Formula	System	Functional	Remark	out-of-plane IR intensity per cell [km/mol]
a-InGaZnO4 (6.9 OH/nm²)	band of the Ga-O stretch of OH bonded to Ga (the lower in wavenumber of 2 such; one mode per cell) at the reacting site after the step O-ZrCl3* + H2O → O-ZrCl2(OH)* + HCl (earlier: ZrCl4 binds at O-H and loses Cl as HCl), cell area 1.2 nm²	PBEsol	not checked against measurements; one small patch, and a learned potential made the glass; other bonds also changed, which the equation doesn't show; the product may have lower forms	0.1
amorphous SiO2 with 4.1 OH per nm²	band of the umbrella of CH3 bonded to C (mixed with the wag of CH2 bonded to C and N; one mode per cell) at the reacting site after the step O-H* + (O)2Hf(NEtMe)2* → (O)3Hf(NEtMe)* + HNEtMe (earlier: Hf(NEtMe)4 binds at O-H and loses NEtMe as HNEtMe, then the grafted group loses NEtMe as HNEtMe to another O-H), 1.5 nm² cell	r2SCAN+rVV10	not checked against measurements; one small patch, and a learned potential made the glass; the product may have lower forms	7.9
H-terminated Si(111)	band of the bend of GeH bonded to three Si (4 modes per cell) at the reacting site before the step H* + H* → H2(g) (at two neighbouring top atoms (Ge-H and Ge-H)), cell area 1.2 nm²	r2SCAN+rVV10	not checked against measurements	0.0